We ran r2SCAN+D3(BJ) on Na2HOCl (space group #99) and found that its mean electron mass is 0.45 m_e.
We ran DFT (LDA) on Sr3Ca3SnS8 (space group #166) and found that its mean electron mass is 0.33 m_e.
We ran DFT-r2SCAN on MgCuP (space group F-43m) and found that its mean electron mass is 0.44 m_e.
When Na2TlPO4 (space group #44) is calculated with mTASK, the mean electron mass is 0.80 m_e.
We ran DFT (LDA) on Ba2GeI6 (space group #166) and found that its mean electron mass is 0.40 m_e.
We ran DFT (LDA) on pseudocubic Si3P4 (space group P-43m) (remark: doubtful: the gap is so narrow that the bands may be inverted) and found that its mean electron mass is 0.36 m_e.
We ran DFT-PBEsol on NaRhSSe (space group #160) and found that its mean electron mass is 0.29 m_e.
When LiScPtSn (space group F-43m) is calculated with rMS-RPBEl, the mean electron mass is 1.42 m_e.